Computed values

reaction Al(C2H5)3* → Al(C2H5)2* + C2H5* on Al-terminated θ-CuAl2(001) precovered with 1.1 iPr-amd per nm², 1.83 nm² cell, iPr-amd: N,N'-diisopropylacetamidinate; r2SCAN+rVV10//rev-vdW-DF2 (remark: the same calculation in rev-vdW-DF2 missed its lab check on clean surfaces' barriers; the surface itself rearranges; the layer rearranges into a higher form than its reference, and a lower one may exist; no saddle was found on the path); E_max(proposed path) − E(adsorbed reactant): 0.20 eV
elementary step SiCl₄* → SiCl₃* + Cl* on the Si termination of Mo₃Si(110) at 14.8 nm⁻² F precoverage, 1.35 nm² cell; optB88-vdW//rev-vdW-DF2 (remark: the same calculation in rev-vdW-DF2 missed its lab check on clean surfaces' barriers; the surface itself rearranges; the layer has a lower arrangement that the search missed; the barrier may be too high, as the path starts above the reactants' lowest state; the layer rearranges into a higher form than its reference, and a lower one may exist; may include a further rebuilding of the surface; no saddle was found on the path); E_max(proposed path) − E(adsorbed reactant): 2.18 eV
the reaction Rh(acac)(CO)2* → Rh(CO)2* + acac* on Rh(211) precovered with 11.2 B per nm², 1.78 nm² cell, acac: acetylacetonate; RPBE//rev-vdW-DF2 (remark: the surface itself rearranges; no saddle, and the path may rise further); E_max(proposed path) − E(adsorbed reactant): 0.97 eV
Ta(CH₃)₃(NH)Cl₂* → Ta(CH₃)₃Cl₂* + NH* on TaN(101̄1) (ε phase, N-term.); optB88-vdW//rev-vdW-DF2 (remark: the same calculation in rev-vdW-DF2 missed its lab check; no saddle, and the path may rise further); E_max(proposed path) − E(adsorbed reactant): 1.89 eV